Calculated properties

Crystal & Space group & Theory & Cell volume per atom [Å³ per atom] \\
\hline
Ca$_{3}$SiN$_{3}$ & No. 148 & r²SCAN & 15.3 \\
Mn$_{3}$Ni$_{2}$O$_{8}$ & No. 166 & r2SCAN+U & 10.1 \\
CuCo$_{3}$N & No. 221 & r²SCAN & 10.3 \\
Sr$_{6}$CdHfB$_{6}$O$_{18}$ & No. 148 & r2SCANh & 12.5 \\